| compound | case | functional | remark | oxygen-17 quadrupolar coupling C_Q [MHz] |
|---|---|---|---|---|
| amorphous InGaZnO4 of low density (5.24 g/cm³) | O atom (bonded to 2 Ga and 1 Zn; 3.65 Å from the defect) at interstitial H (charge -1; as a hydroxyl; nearest metals Ga at 2.4 Å, Zn at 2.5 Å, Ga at 2.6 Å, Zn at 2.6 Å and Zn at 3.0 Å) | LAK on r²SCAN geometries | such values missed their lab check; a learned potential made the glass; metals trap two of the electrons, and in HSE06 such forms are almost never as stable as charge +1; includes a lasting rearrangement of the glass | 5.28 |